Computed values

With r2SCAN+rVV10, we obtain for a-SiC0.818 (density 2.399 g/cm³) (remark: a learned potential made the glass) an elastic modulus (E) of 185 GPa, a mean bond length of 1.970 Å, a formation energy E_f of 0.300 eV atom⁻¹ and a pressure of -8.4 GPa.